According to RPA@r²SCAN, Ru3Sn2Si [No. 65] has a formation energy of -0.20 eV/atom. According to r²SCAN+rVV10, GeSb2Se4 [No. 166] (external pressure of 1.5 GPa) (remark: doubtful: the gap is so narrow that the bands may be crossed or inverted) has a calculated band gap of 0.10 eV. At the GGA-PBEsol level, LaPt2PdSi2 [No. 164] shows a bulk modulus of 150 GPa. According to PET-OMAD-S (machine-learned potential), Mg2CdC3N6 [No. 12] has a shear modulus (Hill average) of 28.81 GPa, a Young's modulus (Hill average) of 78.73 GPa, a highest zone-centre vibration of the computed cell of 2085 cm⁻¹, an energy of mixing from MgCN2 and CdCN2 in the R-3m structure of 0.941 meV/atom, a Poisson's ratio (Hill average) of 0.366 and a longitudinal speed of sound in a polycrystal of 6.361 km/s. At the GGA-PBEsol level, Rb2CaMgAs2 [No. 115] shows a shear modulus (Hill average) of 14.66 GPa, a Young's modulus (Hill average) of 36.77 GPa, an elastic constant C11 of 53.00 GPa, an elastic constant C12 of 11.22 GPa and an elastic constant C13 of 14.98 GPa. According to r2SCAN meta-GGA, ordered LaIn0.5Al0.5 [No. 123] has a volume of 29.4 Å³/atom. At the MS-B86bl level, SrYSi4 [I-4m2] shows a calculated band gap of 0.00 eV. At the MACE-MPA-0 (machine-learned potential) level, RhCuTe4 [No. 10] (remark: without LO-TO splitting) shows a highest zone-center phonon frequency of 208 cm-1.